Simulation summary

crystal; space group; theory; result
Ag7 Sb4 Sr3; C2/m, No. 12; r²SCAN; energy of formation -0.50 eV/atom
Br6 Si1 Tb4; Pbam, No. 55; r²SCAN+rVV10; "mean Bader charge (Tb) 1.67 e; mean Bader charge (Si) -2.20 e; mean Bader charge (Br) -0.75 e"
C9H15BN8; P-1, No. 2; r²SCAN with spin–orbit coupling; "valence spin splitting 0.00 meV; valence spin splitting coefficient α 0.00 eV Å; conduction spin splitting 0.00 meV; conduction spin splitting coefficient α 0.00 eV Å"
La1 Sc1 Si1; I4/mmm, No. 139; r²SCAN; volume 25.7 Å³/atom
Ga2 Rb2 Se3; C2/m, No. 12; r²SCAN with spin–orbit coupling; "valence spin splitting 0.00 meV; valence spin splitting coefficient α 0.00 eV Å; conduction spin splitting 0.00 meV; conduction spin splitting coefficient α 0.00 eV Å"
Ba2YCoO5; P21/c; HSE06; theoretical band gap 3.31 eV
Pd12 Ti3 Zn1; P4/mmm, No. 123; r²SCAN; "wavelength (dip in reflectance) 490 nm; reflectance (dip in reflectance) 58 %"
Al3 Cu1 Ti12; P4/mmm, No. 123; r²SCAN; "electrons per atom (filled shells, Ti 3d) 3.0; band centre from the Fermi level (filled shells, Ti 3d) -1.25 eV; electrons per atom (filled shells, Cu 3d) 9.6; band centre from the Fermi level (filled shells, Cu 3d) -3.18 eV; electrons per atom (filled shells, Al 3p) 2.7; band centre from the Fermi level (filled shells, Al 3p) -2.46 eV"